First-principles data

* Tl2PdBr4 (P4/mmm), neutral Br-on-Tl antisite, 28-atom cell: r2SCAN average outward relaxation of the first-neighbor shell around the defect 0.106 Å, largest host-atom relaxation distance 0.122 Å
* BaMn₂O₁₄Si₄Sr₂ (C2, monoclinic), neutral vacant manganese site (Vac_Mn) (4-fold site), 46-atom supercell: HSE06 (remark: doubtful: the result may have an error that comes from the set-up or the analysis) average outward relaxation of the first-neighbor shell around the defect 0.141 Å